Simulation summary

When La$_2$NiCrO$_6$ (P2$_1$/c) is calculated with r2SCAN+U, the maximum local magnetic moment is 1.75 Bohr magnetons, the saturation magnetic polarisation J$_s$ is 0.40 T and the energy of the lowest non-ferromagnetic order relative to the ferromagnetic state is 3 meV per magnetic atom.